PBEsol on HSE06 geometries gives the vacancy–B complex (V_C–B_Si) in 4H-SiC (P6_3mc) (4H polytype, charge 0, spin 1/2, on the hexagonal site of C and the quasi-cubic site of Si, about Cs symmetry, nucleus: C with 4 Si at 1.88 to 1.89 Å, 4.83 Å from the atom with the most spin, mean of 2 alike) an A_iso(¹³C) of 22.4 MHz, a b(¹³C) (where A∥ = a + 2b) of 2.57 MHz and a ∫(ρ↑ − ρ↓) dV over the atom's Voronoi cell of 0.031 electrons.